Sr2AuO2Br [R-3m], on the lattice of Ba2AuO2Br; RS-DDH; computed energy gap 4.79 eV
LiLa2O3H [Immm]; PBEsol; E_form -2.63 eV/atom
MgGeP2O8 [C2/m]; HSE06+BSE; electron–hole binding energy of the lowest direct excitonic state 0.826 eV; real part of the complex refractive index at 589 nm with excitonic effects 1.783
Cr2Ga [I4/mmm]; HSE06; E_form 0.64 eV/atom
Hf3ZrCN3 [P3m1]; PBEsol; lowest zone-center optical phonon frequency (negative if imaginary) 87.66 cm⁻¹; e-ph resistivity at 300 K (I ∥ ab) 29.11 μΩ-cm; phonon-induced electrical resistivity in the c direction at 300 K 11.62 μΩ-cm; λep 0.400; electron mean free path (EMFP) at 300 K 8.015 nm
SrMgTiPt2 [I-4m2]; LDA+SOC; D(E) averaged from about 0.2 eV below to about 0.2 eV above EF 0.870 states/eV per atom
NaCl-type BaO; PET-OMat-S (machine-learned potential); average volume per atom 22.1 Å³ per atom
CdHgZn2TeSe3 [Cm]; r²SCAN; reciprocal of the direction-averaged inverse hole effective mass 0.173 m0; highest phonon frequency at q = 0 for the cell used in the calculation 194.6 cm⁻¹; alloy formation enthalpy from the P-42m parent compounds CdHgZn2Se4 and CdHgZn2Te4 13.58 meV per atom